{"compound": "Mg2SiO4", "space_group": "Fd-3m", "system": "-1.5% uniaxial strain along [111]", "lab value": "unstrained Mg2SiO4 (forsterite, Pnma): thermal conductivity 3 W/(m K) (ceramic, approximate typical value), thermal conductivity 3 W/(m K) (ceramic, 298 K), thermal conductivity 5.12 W/(m K) (average over directions)", "method": "DFT (PBEsol)", "lowest optical phonon at the zone centre (negative if imaginary) [cm⁻¹]": 202.3, "mean lattice thermal conductivity at 300 K [W/(m K)]": 33.92, "lattice thermal conductivity across the c axis at 300 K [W/(m K)]": 33.70, "lattice thermal conductivity along the c axis at 300 K [W/(m K)]": 34.38, "mean lattice thermal conductivity at 300 K with a single isotope of each element [W/(m K)]": 34.98}
{"compound": "Al8As7Sb", "space_group": "P-4m2", "method": "DFT (r2SCAN)", "lowest optical phonon at the zone centre (negative if imaginary) [cm⁻¹]": 81.55, "mean lattice thermal conductivity at 300 K [W/(m K)]": 53.35, "lattice thermal conductivity across the c axis at 300 K [W/(m K)]": 53.82, "lattice thermal conductivity along the c axis at 300 K [W/(m K)]": 52.41, "mean lattice thermal conductivity at 300 K with a single isotope of each element [W/(m K)]": 53.90}
{"compound": "AlFeMn", "space_group": "P4/nmm", "method": "hybrid DFT (HSE06)", "remark": "doubtful", "lowest optical phonon at the zone centre (negative if imaginary) [cm⁻¹]": 92.63}
{"compound": "ordered HgS0.25Se0.5Te0.25", "space_group": "C2/m", "method": "DFT (PBEsol)", "lowest optical phonon at the zone centre (negative if imaginary) [cm⁻¹]": -45.38}
{"compound": "Al5BN6", "space_group": "P31m", "system": "+2% uniaxial strain along [0001]", "method": "DFT (r2SCAN)", "lowest optical phonon at the zone centre (negative if imaginary) [cm⁻¹]": 262.6, "mean lattice thermal conductivity at 300 K [W/(m K)]": 115.3, "lattice thermal conductivity across the c axis at 300 K [W/(m K)]": 114.6, "lattice thermal conductivity along the c axis at 300 K [W/(m K)]": 116.6, "mean lattice thermal conductivity at 300 K with a single isotope of each element [W/(m K)]": 115.9}
{"compound": "Sn3O4", "space_group": "P21/c", "method": "DFT (LDA)", "lowest optical phonon at the zone centre (negative if imaginary) [cm⁻¹]": 79.74}
{"compound": "MgScZr", "space_group": "P3m1", "method": "DFT (PBEsol)", "lowest optical phonon at the zone centre (negative if imaginary) [cm⁻¹]": 100.9, "resistivity from phonons at 300 K (in the basal plane) [μΩ cm]": 72.33, "resistivity from phonons at 300 K (along c) [μΩ cm]": 100.5, "electron-phonon coupling constant λ": 0.710, "electrons' mean free path at 300 K [nm]": 2.291}
{"compound": "MgNiCo2N", "space_group": "P4/mmm", "method": "PET-OMat-S (machine-learned potential)", "lowest optical phonon at the zone centre (negative if imaginary) [cm⁻¹]": 158.2}
{"compound": "CuPdSrGe2", "space_group": "I-4m2", "system": "under 12 GPa", "method": "DFT (PBEsol)", "lowest optical phonon at the zone centre (negative if imaginary) [cm⁻¹]": 63.70}
{"compound": "MgYIr2In2", "space_group": "P-3m1", "method": "DFT (r2SCAN)", "lowest optical phonon at the zone centre (negative if imaginary) [cm⁻¹]": 57.63}
{"compound": "Zr2HfBa3O9", "space_group": "P-3m1", "system": "+1.12% shear, axes [0001] and [11-20]", "method": "DFT (r2SCAN)", "lowest optical phonon at the zone centre (negative if imaginary) [cm⁻¹]": 88.01}
{"compound": "Mg2K2Si2O7", "space_group": "P-31m", "system": "under 4.5 GPa", "method": "DFT (PBEsol)", "lowest optical phonon at the zone centre (negative if imaginary) [cm⁻¹]": 142.4}
{"compound": "ordered In0.4Ga0.6As", "space_group": "I-4m2", "method": "DFT (PBEsol)", "lowest optical phonon at the zone centre (negative if imaginary) [cm⁻¹]": 45.21, "mean lattice thermal conductivity at 300 K [W/(m K)]": 15.12, "lattice thermal conductivity across the c axis at 300 K [W/(m K)]": 17.04, "mean lattice thermal conductivity at 300 K with a single isotope of each element [W/(m K)]": 15.21}
{"compound": "beta-InSe", "space_group": "P63/mmc", "system": "uniaxial strain ∥ [11-20]: +1%", "method": "rVV10", "lowest optical phonon at the zone centre (negative if imaginary) [cm⁻¹]": 15.48}
{"compound": "Li2GeSe3", "space_group": "Imm2", "system": "+2% (001) biaxial strain, out-of-plane dimension fixed", "method": "DFT (r2SCAN)", "lowest optical phonon at the zone centre (negative if imaginary) [cm⁻¹]": 56.73}
{"compound": "Zn5S2SeTe2", "space_group": "Cm", "system": "+2% biaxial strain in the (001) plane", "method": "SevenNet-0 (machine-learned potential)", "lowest optical phonon at the zone centre (negative if imaginary) [cm⁻¹]": 42.79}